- Rb3AgBr4 (Pm-3m): DFT-PBEsol Debye temperature from elastic constants 140.7 K
- GaBAs2 (R3m): DFT-PBEsol Debye temperature from elastic constants 438.5 K
- hcp Sc (P6$_3$/mmc, hexagonal): DFT-PBEsol Debye temperature from elastic constants 380.3 K; vs experiment: Debye temperature = 360 K (hcp)
- TaVC2 (P-3m1): DFT-PBEsol Debye temperature from elastic constants 638.1 K